Compound & Symmetry & Functional & B0 [GPa] \\
\hline
Mg2SiS4 & Fd-3m, cubic & r²SCAN+rVV10 & 85 \\
Al2W4Ti5B4C5 & P6_3/mmc, hexagonal & DFT-PBEsol & 251 \\
Sc5Se6S2 & P21 & r²SCAN+rVV10 & 50 \\
cesium lead hafnium oxide (Cs2PbHf2O6) & P2_1, monoclinic & DFT-r2SCAN & 60 \\
barium aluminum germanide (BaAl3Ge) & P4/mmm, tetragonal & DFT-r2SCAN & 47 \\
Ta-Mo compound Ta3Mo & Fm-3m, cubic & DFT-r2SCAN & 219 \\
Pt3In2P2 & R-3m & r²SCAN+rVV10 & 133 \\
Al4Hg2GeSiAs8 & C2, monoclinic & r²SCAN+rVV10 & 74 \\